Simulation summary

## triclinic CaGe2O5, -1% biaxial strain in the (100) plane
r2SCAN meta-GGA results
remark: without LO-TO splitting
highest optical phonon frequency at Γ: 894 cm⁻¹